Computed values

HSE06 run on Zn₃HgSTe₃(11-20) slab in #156, slab thickness = 4.2 Å (remark: doubtful: it includes the strain energy of another functional's geometry) finished: surface formation energy = 0.09 J m⁻²